Computed values

1. a-InGaZnO4 model prepared by cooling at 3 K/ps, O atom (bonded to 1 In and 3 Ga at 1.85 to 2.49 Å), non-defective cell, melt-quench realization 4: r2SCAN (remark: such values missed their lab check; a learned potential made the glass) nuclear quadrupole coupling constant C_Q of ¹⁷O 3.56 MHz, EFG asymmetry parameter η 0.05